Calculated properties

r2SCAN gives the (0001) facet of Fe-Ga compound Fe₂Ga₃ (P3̄m1, #164) (9.8 Å slab) a magnetic moment of 1.0 μB per atom.
PBEsol gives EuAgCuGe2 (F222) a magnetic moment of 1.4 μB per atom.
HSE06 gives the (110) surface of MnCu2Ga (Fm-3m) (4.1 Å film) a magnetic moment of 1.2 μB per atom.
PBEsol gives a thin (110)-oriented layer of La-Sc compound La₄Sc (parent-cubic {100} orientation, thickness of about 8 Å, with replacement of the outermost lanthanum by gadolinium) a magnetic moment of 4.2 μB per atom.
HSE06 predicts that MgMnCu₂S₄ (magnesium manganese copper sulfide) (I4̄2m, #121) has a magnetic moment of 0.4 μB per atom.
HSE06 predicts that the (001) surface of UCrO4 (P21/c) (10.7 Å film) has a magnetic moment of 0.7 μB per atom.
r2SCAN+rVV10 gives Co4V2SiGe3 (Amm2) a magnetic moment of 0.6 μB per atom.
HSE06 gives the (112̄0) facet of Co-Pd-Ni compound Co₂Pd₂Ni (R3m, #160) (5.2 Å slab) (remark: doubtful: the run may have ended in a false, metastable or unconverged electronic or spin state) a magnetic moment of 1.1 μB per atom.
PBEsol gives Mn₃Ru₂CoAs₃ (manganese ruthenium cobalt arsenide) (Amm2, #38) a magnetic moment of 1.2 μB per atom.
r2SCAN gives the (112̄0) facet of Mn₂AuN (manganese gold nitride) (R3̄m, #166) (5.7 Å slab) a magnetic moment of 1.6 μB per atom.
HSE06 gives Sr4MnRe3Si4 (I-42m) (remark: not the ground state) a magnetic moment of 0.5 μB per atom.
HSE03 gives the (110) facet of Pd-Ni compound Pd₃Ni₇ (C2/m, #12) (10.4 Å slab) a magnetic moment of 0.7 μB per atom.